Computed values

## MoSiC2 (P63mc, hexagonal)
DFT (LDA) results
a: 3.070 Å
unit-cell edge length c: 11.02 Å
ρ: 5.465 g/cm3
mean nearest-neighbour distance: 1.912 Å
average distance from Mo to its 4 nearest neighbors: 2.021 Å

## In2GaSe4, isolated sheet, bilayer, one layer rotated by 180°, Se directly above Se
PBE+D3(BJ) results
a: 4.075 Å
mean nearest-neighbour distance: 2.581 Å
thickness t measured between outermost atomic centres: 24.39 Å
spacing d between monolayer centers in the bilayer: 14.07 Å

## InSbSe2Te, sheet
PBE+D3(BJ) results
a: 4.057 Å
mean nearest-neighbour distance: 2.844 Å
thickness t measured between outermost atomic centres: 6.732 Å

## GaSe (gallium(II) selenide), isolated sheet, bilayer, one layer rotated by 180°, Se directly above Ga
PBE+D3(BJ) results
a: 3.770 Å
mean nearest-neighbour distance: 2.460 Å
thickness t measured between outermost atomic centres: 12.79 Å
spacing d between monolayer centers in the bilayer: 7.986 Å

## TiSe2 (titanium diselenide), isolated sheet, parallel bilayer, Se-on-Se stacking
PBE+D3(BJ) results
a: 3.477 Å
mean nearest-neighbour distance: 2.544 Å
thickness t measured between outermost atomic centres: 9.689 Å
spacing d between monolayer centers in the bilayer: 6.552 Å

## Pt2SeTe, sheet, two layers, turned 180°, Se over Te
PBE+D3(BJ) results
a: 3.886 Å
mean nearest-neighbour distance: 2.531 Å
thickness t measured between outermost atomic centres: 10.62 Å
spacing d between monolayer centers in the bilayer: 6.731 Å

## TaSTe, isolated sheet, parallel bilayer, S-on-Ta stacking
PBE+D3(BJ) results
a: 3.481 Å
mean nearest-neighbour distance: 2.577 Å
thickness t measured between outermost atomic centres: 9.778 Å
spacing d between monolayer centers in the bilayer: 6.401 Å

## SnS2 (tin(IV) sulfide), isolated sheet
PBE+D3(BJ) results
a: 3.664 Å
mean nearest-neighbour distance: 2.584 Å
thickness t measured between outermost atomic centres: 2.968 Å